Crystal & Symmetry & Theory & Volume per atom [Å^3/atom] \\
\hline
AgZnGaSe3 & No. 1 & HSE06 hybrid DFT & 24 \\
LaScV2O8 & I-4m2 & PBEsol+U & 13 \\
ScSbS3 & No. 12 & rev-vdW-DF2 & 22 \\
KNaZnSe2 & C2/c & HSE06 hybrid DFT & 28 \\